Simulation summary

We ran MACE-MPA-0 (machine-learned potential) on O6PbSrTi2 (P4mm) (remark: without LO-TO splitting) and found that its highest zone-center phonon frequency is 812 cm⁻¹. When Si3Sn5 (P-43m) is calculated with PBEsol (remark: doubtful; without LO-TO splitting), the highest zone-center phonon frequency is 329 cm⁻¹. When BeCd2S3 (P3m1) is calculated with PBEsol (remark: without LO-TO splitting), the highest zone-center phonon frequency is 597 cm⁻¹. We ran PET-OMAD-S (machine-learned potential) on BiIO2Sr (Cmcm) (-1.5% strain along [100], no Poisson relaxation) (remark: without LO-TO splitting) and found that its highest zone-center phonon frequency is 511 cm⁻¹. When HfO6SiZr (P3m1) is calculated with PBE (remark: without LO-TO splitting), the highest zone-center phonon frequency is 755 cm⁻¹. When Cd6S4TeSe (R3) is calculated with Stillinger-Weber (force field) (remark: without LO-TO splitting), the highest zone-center phonon frequency is 364 cm⁻¹. When GeSiTi2 (P-6m2) ((0001)-plane biaxial strain: -2.4%, cell clamped out of plane) is calculated with PBEsol (remark: without LO-TO splitting), the highest zone-center phonon frequency is 438 cm⁻¹. We ran PET-MAD-S 1.6 (machine-learned potential) on BiGa2N3 (Cm) (remark: without LO-TO splitting) and found that its highest zone-center phonon frequency is 715 cm⁻¹. We ran MEAM (force field) on L12 Pt3Ti ((001)-plane biaxial strain: +2.4%, cell clamped out of plane) (remark: without LO-TO splitting) and found that its highest zone-center phonon frequency is 280 cm⁻¹. We ran PBE on ScGaN2 (R-3m) (-1% biaxial strain in the (0001) plane) (remark: without LO-TO splitting) and found that its highest zone-center phonon frequency is 632 cm⁻¹. We ran PET-OMat-S+D3(BJ) (machine-learned potential) on SSeZn2 (P3m1) (at p = 3 GPa) (remark: without LO-TO splitting) and found that its highest zone-center phonon frequency is 350 cm⁻¹. When B3 aluminium phosphide (-1.6% biaxial strain parallel to (001)) is calculated with r2SCAN (remark: without LO-TO splitting), the highest zone-center phonon frequency is 452 cm⁻¹. As measured, unstrained AlP (zincblende, F-43m) has a zone-centre TO phonon of 54.5 meV, or 440 cm⁻¹. We ran PBE on L12 LaPd3 (Pm-3m) (remark: without LO-TO splitting) and found that its highest zone-center phonon frequency is 153 cm⁻¹. We ran PBEsol+D3(BJ) on AuAlAsBr (R3m) (remark: without LO-TO splitting) and found that its highest zone-center phonon frequency is 405 cm⁻¹. We ran PET-OMat-S (machine-learned potential) on KScO2 (R-3m) (remark: without LO-TO splitting) and found that its highest zone-center phonon frequency is 509 cm⁻¹. When a sheet of germanium is calculated with GFN1-xTB (tight binding) (remark: without LO-TO splitting), the highest zone-center phonon frequency is 324 cm⁻¹.